Within PET-MAD-S 1.6 (machine-learned potential), YRhGe3 (I4mm) is found to have an enthalpy of formation of -0.65 eV atom⁻¹.
Within r²SCAN+SOC, TiMo$_{2}$Nb$_{3}$C$_{3}$ (titanium molybdenum niobium carbide) (R3, No. 146) is found to have an enthalpy of formation of -0.51 eV atom⁻¹.